Calculated properties

formula, symmetry, case, theory, remark, result, measured
hcp Y, "P6_3/mmc, #194", -, PBEsol, -, DOS within ~0.2 eV of E_F 1.939 states/eV per atom; Fermi-surface average of v_F 2.657 10⁵ m/s; shear modulus (VRH average) 26.77 GPa; Hill-averaged Young's modulus 66.33 GPa; second-order elastic constant C11 76.91 GPa; second-order elastic constant C12 23.57 GPa, "shear modulus 25.5 GPa (α), Young's modulus 66 GPa, C11 77.9 GPa, C12 29.1 GPa (hexagonal, single crystal, 200 K)"
B2 PdCu, -, (110) in-plane biaxial strain of +1.5%, PBE, doubtful, DOS within ~0.2 eV of E_F 0.674 states/eV per atom; average in-plane stress (tensile positive) 3.650 GPa, -
Be, "P6_3/mmc, #194", under 2.5 GPa, PBEsol, -, "DOS within ~0.2 eV of E_F 0.058 states/eV per atom; direction-averaged Drude plasma frequency 5.718 eV; Drude ħω_p (ab-plane component) 6.130 eV; bare c-axis plasma frequency ω_p,c 4.789 eV; ρ × λ (directional average) 19.11 10⁻¹⁶ Ω m²; in-plane ρ_0 × λ (⊥ c) 16.99 10⁻¹⁶ Ω m²", -
rutile-type RhO2, -, -, PBEsol, -, "DOS within ~0.2 eV of E_F 0.594 states/eV per atom; direction-averaged Drude plasma frequency 3.742 eV; Drude ħω_p (ab-plane component) 3.900 eV; bare c-axis plasma frequency ω_p,c 3.404 eV; ρ × λ (directional average) 11.04 10⁻¹⁶ Ω m²; in-plane ρ_0 × λ (⊥ c) 10.69 10⁻¹⁶ Ω m²", -